formula & space group & method & mean distance from Rb to its 10 nearest neighbours [Å] \\
\hline
CsRbSn4Cl5Br5 & P1 & PBE & 3.719 \\